Simulation summary

formula & case & method & remark & transition-state energy referenced to the vapor-phase reactant [eV] \\
\hline
reaction RuCp2* → Ru(cyclo[CCHCHCHCH])(Cp)* + H* on Ru(0001) precovered with 3.8 CO per nm² & 1.59 nm² surface supercell & rev-vdW-DF2 & this method missed its lab check on clean surfaces' barriers; any barrier to entering the layer is left out & -1.12 \\